Compound; Symmetry; Case; Functional; Remark; Isotropic ⁹¹Zr hyperfine coupling a [MHz]
baddeleyite (zirconium(IV) oxide); -; hafnium atom occupying a zirconium lattice site adjacent to a fluorine atom occupying an oxygen lattice site, charge 0, spin 1/2, on the O site with 3 Zr at a mean 2.09 Å, about C1 symmetry, nucleus: Zr with 7 O at 2.09 to 2.28 Å, 3.37 Å from the atom with the most spin; DD-PBE0 on HSE06 geometries; "hardly checked against measurements for such a metal; much of the isotropic part may be the PAW potential's error; the isotropic part is numerically unsure by about 3 MHz; the orbital term is left out, and may be large; the isotropic part lacks core polarization"; 23.7
ordered Hf0.5Zr0.5O2; Pc; nitrogen atom occupying an oxygen lattice site adjacent to a nitrogen atom occupying an oxygen lattice site, polar orthorhombic phase, Hf and Zr in alternate (001) planes, charge +1, spin 1/2, on the O site with 1 Hf and 2 Zr at a mean 2.11 Å and the O site with 1 Hf and 2 Zr at a mean 2.11 Å, about C1 symmetry, nucleus: Zr with 5 O at 2.05 to 2.22 Å and 2 N at 2.06 to 2.20 Å, 2.06 Å from the atom with the most spin; HSE06; "the isotropic part is numerically unsure by about 3 MHz; the isotropic part lacks core polarization"; 8.11